Q: What does HSE06 on r²SCAN geometries give for a Ga atom (bonded to 4 O; 3.71 Å from the defect) at an O vacancy holding two H (charge +2; as one H on metal and a hydroxyl; the missing O was bonded to 2 Ga and 1 Zn; nearest metals Ga at 1.8 Å, Ga at 1.9 Å, Zn at 2.5 Å, Zn at 3.9 Å and Ga at 3.9 Å) in glassy InGaZnO$_4$ (remark: such values missed their lab check; a learned potential made the glass; the sign means little, as η is near 1)?
A: The quadrupole coupling C_Q of ⁷¹Ga is 13.3 MHz.

Q: What does r2SCAN give for a Ga atom (bonded to 4 O; 3.69 Å from the defect) at an O vacancy (charge 0; the missing O was bonded to 2 In and 1 Ga; nearest metals In at 1.6 Å, In at 1.8 Å, Ga at 2.2 Å, Ga at 3.6 Å and Ga at 3.7 Å) in amorphous InGaO_x (In/Ga = 1/1) (remark: such values missed their lab check; a learned potential made the glass)?
A: The quadrupole coupling C_Q of ⁷¹Ga is 22.3 MHz and the field-gradient asymmetry η is 0.33.

Q: What does HSE06 on r²SCAN geometries give for a Ga atom (bonded to 4 O; to 5 O without the defect; 2.28 Å from the defect) at an O vacancy holding one H (charge +1; as H on metal; the missing O was bonded to 3 Ga; nearest metals Ga at 1.8 Å, Ga at 2.0 Å, Ga at 2.3 Å, Ga at 3.1 Å and Ga at 3.2 Å) in glassy Ga$_2$O$_3$ (remark: such values missed their lab check; a learned potential made the glass)?
A: The quadrupole coupling C_Q of ⁷¹Ga is 29.3 MHz.